DFT results

Compound, System, Method, Average Sn–N(amine) bond length [Å], Average bond distance between Sn and the carboxyl O of the ligand [Å], Average Sn–O(hydroxide) bond length [Å], Average Sn–OH₂ bond length [Å], "Hydrogen-bond number NHB (donor: solute, acceptor: outer waters)", Number of HOH···solute hydrogen bonds from the outer waters
aqueous [Sn(C2H4NO2)(OH)(H2O)], "seesaw, singlet, ligand bound by 1 amine N and 1 carboxyl O; ligand, in any protonation state: glycinate", B3LYP-D4/C-PCM with 12 explicit outer waters, 2.312, 2.365, 2.128, 2.498, 4, 5